Computed values

Within rev-vdW-DF2, subsurface interstitial H under the Ru(10-11) surface (the most weakly bound atom of an adsorbed layer of 10.6 H atoms/nm² (7 per cell), with the others left on the surface, most stable site up to 2.15 Å deep) is found to have a signed vertical distance of H above the clean slab's top atoms of -0.95 Å, a shortest d(H–Ru) of 1.83 Å, a minimum separation between this H and the remaining H adatoms of 2.42 Å and a Bader charge of the hydrogen atom of -0.16 e. the transition state for diffusion of H into the Si-terminated MnP-type RhSi(011) surface (axes b < a < c, the most weakly bound atom of an adsorbed layer of 10.1 H atoms/nm² (8 per cell), with the others left on the surface, between its most stable site on the surface and that up to 2.15 Å deep) was studied in rev-vdW-DF2, where its signed vertical distance of H above the clean slab's top atoms equals -0.64 Å, its shortest d(H–Si) equals 1.66 Å, its shortest d(H–Rh) equals 1.69 Å, its minimum separation between this H and the remaining H adatoms equals 2.79 Å and its Bader charge of the hydrogen atom equals -0.40 e. the transition state for diffusion of H into the Mo(111) surface (the most weakly bound atom of an adsorbed layer of 15.5 H atoms/nm² (8 per cell), with the others left on the surface, between its most stable site on the surface and that up to 2.15 Å deep) was studied in rev-vdW-DF2, where its signed vertical distance of H above the clean slab's top atoms equals -0.95 Å, its shortest d(H–Mo) equals 1.79 Å, its minimum separation between this H and the remaining H adatoms equals 2.37 Å and its Bader charge of the hydrogen atom equals -0.47 e. H_Ni in δ-Ni₂Si(100) (Ni-terminated, 3.8 Å below the surface) (b < a < c, H at the edge of the vacancy, including the vacancy formation energy) was studied in rev-vdW-DF2, where its signed vertical distance of H above the clean slab's top atoms equals -3.77 Å, its H off-centering distance equals 1.26 Å, its shortest d(H–Ni) equals 1.60 Å, its shortest d(H–Si) equals 1.94 Å, its Bader charge of the hydrogen atom equals -0.22 e and its maximum host-atom displacement equals 0.16 Å. Within rev-vdW-DF2, the transition state for diffusion of H into the Si-terminated hexagonal MoSi2(10-11) surface (the most weakly bound atom of an adsorbed layer of 9.8 H atoms/nm² (7 per cell), with the others left on the surface, between its most stable site on the surface and that up to 2.15 Å deep) is found to have a signed vertical distance of H above the clean slab's top atoms of -0.77 Å, a shortest d(H–Si) of 1.77 Å, a shortest d(H–Mo) of 1.80 Å, a minimum separation between this H and the remaining H adatoms of 2.33 Å and a Bader charge of the hydrogen atom of -0.58 e.